Calculations on Ba2PbSnO6 [P4/mmm] with DFT (PBE) yield a bulk modulus B of 111 GPa.
With DFT (PBE), we obtain for MnCoNi6 [C2/m] (+1% biaxial strain in the (001) plane) an atomic volume of 11.3 Å3/atom.
With r2SCAN meta-GGA, we obtain for Ba3ZrTi2O9 [Cmm2] (+1.6% biaxial strain in the (100) plane) (remark: doubtful) a reciprocal of the direction-averaged inverse hole effective mass of 1.305 m₀.
With r2SCAN meta-GGA, we obtain for Sr2RuNbO6 [C2/m] (+2% uniaxial strain along [010]) a D(E) averaged from about 0.2 eV below to about 0.2 eV above E_F of 0.294 states/eV per atom, a spin polarisation of the electronic states near the Fermi level of -99.86 % and a largest on-site spin moment of 0.822 μ_B.